NaGaPH (P6_3mc)
functional: WC
calculated energy band gap: 1.8 eV

Bi3NbO7 (C222_1), +1.6% equibiaxial strain in (010)
functional: evGW0@r2SCAN
calculated energy band gap: 3.0 eV

Rb2PdH6 (Fm-3m), -0.5% biaxial strain in the (001) plane
functional: mBJ
calculated energy band gap: 5.0 eV

AgAuCdSiSe4 (I-4)
functional: HSE06
calculated energy band gap: 1.0 eV